Q: What does r2SCAN+rVV10 give for tetragonal MgNi2As2 in I4/mmm?
A: The magnetization M is 0.00 Bohr magnetons per atom.

Task: estimate the r2SCAN+rVV10 result for rhombohedral Pb3Bi4Te6 in R-3m.
Answer: magnetization M 0.00 Bohr magnetons per atom